Simulation summary

Q: What does r2SCAN on r2SCAN+rVV10 geometries give for a Cl atom (bonded to Si; Cl-Si 2.13 Å) of intact adsorbed SiCl4 on Si(100)-(2×1), with one NH2 and one H on each dimer, and every NH2 on the same side of the row (coverage 0.85 per nm²)?
A: The Cl Bader charge (ground state) is -0.74 e, the Q_Bader of Cl (final state, incl. core-hole charge) is 0.02 e and the extra electrons in the adsorbate's Bader volumes with the core hole relative to the ground state (overestimate of charge transfer) is 0.12.

Task: estimate the r2SCAN on r2SCAN+rVV10 geometries result for a Cl atom (in Cl2P; bonded to P, and to Hf of the surface) of reacted PCl3 (split into Cl2P (on Hf and O) and Cl (on Hf)) on hydroxylated (-111) surface of monoclinic HfO2 with 2.3 terminal and 2.3 bridging OH groups per nm² (adsorbate coverage of 0.76 per nm²) (remark: other products may be lower).
Answer: Cl Bader charge (ground state) -0.55 e, Q_Bader of Cl (final state, incl. core-hole charge) 0.07 e and extra electrons in the adsorbate's Bader volumes with the core hole relative to the ground state (overestimate of charge transfer) 0.20

Q: What does r2SCAN on r2SCAN+rVV10 geometries give for a Cl atom (bonded to Al; accepting 2 H bonds from N) of intact adsorbed AlMe2Cl on β-Si3N4(10-10) with 4.5 NH2 and 4.5 NH per nm² (coverage 0.76 per nm²)?
A: The Cl Bader charge (ground state) is -0.84 e, the Q_Bader of Cl (final state, incl. core-hole charge) is -0.01 e and the extra electrons in the adsorbate's Bader volumes with the core hole relative to the ground state (overestimate of charge transfer) is 0.10.

Task: estimate the r2SCAN on r2SCAN+rVV10 geometries result for a Cl atom (bonded to Ga) of intact adsorbed GaCl3 on bare Rh(111) (coverage 1.01 per nm²) (remark: at best metastable, as a reacted form is lower).
Answer: Cl Bader charge (ground state) -0.56 e

Q: What does r2SCAN on r2SCAN+rVV10 geometries give for a Cl atom (bonded to 3 Co of the surface; one of 3 alike) of the adsorbed product of the step MoCl3* → MoCl2* + Cl* (earlier: MoCl5 dissociates at its bond to Cl, then the fragment gives Cl to the face) on uncovered (0001) face of cobalt (adsorbate coverage of 1.19 per nm²) (remark: the product may have lower forms)?
A: The Cl Bader charge (ground state) is -0.54 e, the Q_Bader of Cl (final state, incl. core-hole charge) is -0.04 e and the extra electrons in the adsorbate's Bader volumes with the core hole relative to the ground state (overestimate of charge transfer) is 0.61.

Q: What does r²SCAN give for one additional Cl atom incorporated in an amorphous W2N matrix (single-cell value, site of lowest energy, neighbors W (2.37 Å), W (2.46 Å), W (2.60 Å), W (2.69 Å)) (remark: a most stable site has a host atom moved to another place, and a lower one may have been missed; a learned potential made the glass)?
A: The AIM charge of Cl is -0.66 e, the partial atomic volume Ω_Cl (rough estimate) is 16.6 Å^3 and the maximum atomic displacement in the host (occurring for N) is 3.02 Å.

Task: estimate the r²SCAN result for one additional Cl atom incorporated in an amorphous Ru80P20 matrix (one supercell, lowest-energy site, neighbors Ru 2.31, Ru 2.34, Ru 2.38, Ru 2.47, Ru 2.56, Ru 2.79 Å) (remark: a most stable site has a host atom moved to another place, and a lower one may have been missed; a learned potential made the glass).
Answer: AIM charge of Cl -0.51 e, partial atomic volume Ω_Cl (rough estimate) 19.4 Å^3 and maximum atomic displacement in the host (occurring for Ru) 2.43 Å